| Formula | Space group | System | measured | Functional | Remark | Result |
|---|---|---|---|---|---|---|
| Ta3V3Se4 | Amm2 | - | - | LDA | doubtful: it includes the strain energy of another functional's geometry | formation energy -0.51 eV per atom |
| ordered Mg0.5Zn0.5Se | #160 | pressure: 1.5 GPa | - | GGA-PBEsol | - | lowest optical phonon at the zone centre (negative if imaginary) 46.42 cm⁻¹; mean lattice thermal conductivity at 300 K 10.91 W/(m K); lattice thermal conductivity across the c axis at 300 K 11.42 W/(m K); lattice thermal conductivity along the c axis at 300 K 9.875 W/(m K); mean lattice thermal conductivity at 300 K with a single isotope of each element 11.39 W/(m K) |
| ordered Mg0.25Zn0.25Cd0.25Hg0.25Se | #82 | - | - | HSE | - | lowest optical phonon at the zone centre (negative if imaginary) 41.81 cm⁻¹ |
| AuC4N3 | #46 | - | - | PET-OMAD-S+D3(BJ) (machine-learned potential) | doubtful: it relaxed to a cell whose proportions differ from the given one's by over 8% | formation energy 0.59 eV per atom |
| CuIn5 | #164 | - | - | optPBE-vdW | - | formation energy 0.05 eV per atom |
| MgAu2F8 | C2/m | -4.5% biaxial strain in the (001) plane, other dimensions held | - | r2SCAN+D3(BJ) | without LO-TO splitting | highest zone-center phonon 680 cm⁻¹ |
| AlB2N3 | #119 | pressure: 4.5 GPa | - | PBEsol0 | - | calculated smallest direct gap 5.664 eV |
| Cd6HgTe7 | R3m | - | - | GGA-PBEsol | doubtful: the gap is so narrow that the bands may be inverted | hole mass (harmonic mean over directions) 0.087 m_e |
| AuNi2W | #123 | using the WNi2Cu cell parameters | - | r2SCAN+rVV10 | - | resistivity times mean free path, ρλ (in the basal plane) 7.236 10⁻¹⁶ Ω m²; resistivity times mean free path, ρλ (along c) 10.53 10⁻¹⁶ Ω m² |
| CuNb | #123 | - | - | vdW-DF3-opt2 | - | density of states within about 0.2 eV of the Fermi level 0.877 states/eV per atom; mean Fermi velocity 5.052 10⁵ m/s |
| SnInRu2 | #123 | - | - | PET-OMAD-S (machine-learned potential) | - | volume 16.2 Å³ per atom |
| Zr2Ti2Pd3PtSi4 | Fmm2 | - | - | GGA-PBEsol | - | bulk modulus 159 GPa |
| BeTe | #136 | pressure: 2 GPa | BeTe (zinc blende, F-43m) at ambient pressure: smallest direct gap 4.1 eV (300 K, optical reflection) | GGA-PBEsol | - | calculated smallest direct gap 2.040 eV |
| Pd2AgIn4Sr | #71 | - | - | SG4 | - | density of states within about 0.2 eV of the Fermi level 0.360 states/eV per atom |
| PdSbAs | #31 | +1.6% biaxial strain parallel to (001), zero out-of-plane strain | - | GGA-PBEsol | - | lowest optical phonon at the zone centre (negative if imaginary) 77.82 cm⁻¹ |
| Ca2GeTe3 | #164 | - | - | TASK | doubtful | hole mass (harmonic mean over directions) 1.518 m_e |
| Zn2Mg4S3Se3 | #156 | - | - | r²SCAN | - | elastic Debye temperature 297.5 K |
| CdCu2SiSSe3 | #8 | uniaxial strain ∥ [100]: +1.6% | - | r²SCAN | - | volume 21.6 Å³ per atom |
| Mg4GeS5 | #79 | - | - | PET-MAD-S 1.6 (machine-learned potential) | - | volume 18.4 Å³ per atom |
| ordered HgGeP1.5As0.5 | #5 | - | - | LDA | - | volume 22.2 Å³ per atom |
| Cd3BeS2Te2 | #160 | - | - | HSE | - | calculated smallest direct gap 1.006 eV |
| ordered In0.5Al0.5Pb | #123 | - | - | r²SCAN | - | lowest optical phonon at the zone centre (negative if imaginary) 31.07 cm⁻¹ |
| Al2W2S5O3 | #1 | - | - | GGA-PBEsol | - | formation energy -1.22 eV per atom |
| RuCrZrTa | #99 | using the TaNbCrRu cell parameters | - | AM05+SOC | - | magnetic moment 0.10 μB per atom |